At the r2SCAN+rVV10 level, Fe$_7$Ga (Fm-3m) shows a magnetization M of 2.35 Bohr magnetons per atom.

According to EAM (force field), PtPd$_3$ (Cmmm) has an atomic volume of 14.6 Å3/atom.

At the LDA level, Sn$_2$GeSTe$_2$ (P3m1) (remark: doubtful: it includes the strain energy of another functional's geometry) shows a ΔH$_f$ of -0.24 eV atom⁻¹.

At the PBEsol level, Pd$_3$Al (Pm-3m) shows a softest optical mode frequency at q = 0 (negative if unstable) of 129.0 cm^-1.

Measurements on unstrained Y2InSbO7 (pyrochlore, Fd-3m) find an optical gap of 2.62 eV. According to HSE06, Y$_2$InSbO$_7$ (Ama2) (fixed Y$_2$InBiO$_7$ cell) has a calculated E$_g$^dir of 4.205 eV.

At the LDA level, Ca$_2$YS$_3$ (P-3m1) (+3% [0001] uniaxial strain, lateral dimensions fixed) shows an average DOS within approximately ±0.2 eV of the Fermi level of 0.208 states/eV per atom, a strain energy E$_s$ of 7.543 meV per atom and a uniaxial stress (tension positive) of 3.771 GPa.

According to PBEsol, aluminum orthoniobate (P2/c) has a calculated bandgap of 3.23 eV.

According to PBEsol, TlGa$_4$AlP$_6$ (P3m1) has an atomic volume of 21.2 Å3/atom.